Within r²SCAN, the Li<sub>2</sub>PtSb(221) surface (F-43m) is found to have a surface energy of 0.70 J/m².
AlAs<sub>4</sub>Cu (P4<sub>1</sub>) (gap: HSE06, wavelength: 589, thickness: 500) was studied in r²SCAN, where its calculated Kane energy of the transition across the least direct gap equals 1.26 eV.
Within r2SCAN+rVV10, Pt2ThSe4 (I41/a) is found to have a density of 9.73 g/cm³, an energy above competing phases of 70 meV/atom and a cohesive energy of 5.22 eV/atom.
Within r2SCAN+U, wolframite-type iron vanadate (P2/c) (remark: without LO-TO splitting) is found to have a top optical phonon of 815 cm⁻¹.
Bi<sub>6</sub>LiNaPbSn (R3m) was studied in r2SCAN+rVV10, where its density equals 8.49 g/cm³, its cohesive energy equals 2.58 eV/atom and its states at Fermi level equals 0.073 per eV per atom.
Mg<sub>2</sub>N<sub>2</sub>Zn (I4/mmm) was studied in r2SCANh, where its electronic permittivity equals 5.73, its lowest optical vibration at Γ equals 167 cm⁻¹ and its highest vibration at Γ, with the longitudinal shift equals 840 cm⁻¹.
the β-niobium oxynitride(11-1) surface was studied in r²SCAN, where its ionization potential equals 6.53 eV.
MoO<sub>6</sub>Zn<sub>3</sub> (R3) was studied in r2SCAN+U, where its bulk modulus equals 102 GPa.
Within PBEsol, BaO<sub>3</sub>Ta (Pm-3m) is found to have a net moment of 0.00 μB per atom.
Within r2SCAN's bands fitted to HSE06's (with spin-orbit coupling), GaInK<sub>2</sub>Sn<sub>4</sub> (Cc) (temperature: 900, bands: hse06, carriers: electrons, doping: 19) is found to have a band gap of the bands used, in HSE06 with spin-orbit coupling of 0.81 eV.
Within r²SCAN, As<sub>4</sub>CsFe<sub>4</sub>Na (P4/mmm) is found to have a volume of 21.8 Å³ per atom.
Within r2SCAN+D4, TaSiTe (P4/nmm) is found to have a bulk modulus of 54 GPa.